First-principles data

At the r²SCAN level, an O atom (bonded to 2 Ga and 1 Zn; 3.34 Å from the defect) at an O vacancy (charge 0; the missing O was bonded to 2 Ga and 1 Zn; nearest metals Ga at 1.4 Å, Ga at 1.6 Å, Zn at 2.2 Å, Ga at 3.3 Å and In at 3.3 Å) in amorphous InGaZnO$_4$ with a low mass density of 5.24 g cm⁻³ (remark: not checked against measurements; a learned potential made the glass; with the core hole its sign may differ) shows an initial-state O 1s binding-energy shift (relative to its element's mean in the defect-free film) of 0.30 eV and an initial-state O 1s binding-energy shift (relative to the same atom without the defect) of -0.01 eV.